{"compound": "gas-phase reaction Fe(nacnac)3 → Fe(nacnac)2 + nacnac", "system": "nacnac: N,N'-dimethyl-2,4-pentanediiminato", "method": "r2SCAN-D4//PBE0-D3(BJ)", "remark": "not checked against measurements; the functionals disagree widely; a ground state's spin is unsure", "ΔH_diss(298 K) of the bond [kJ/mol]": 174.7}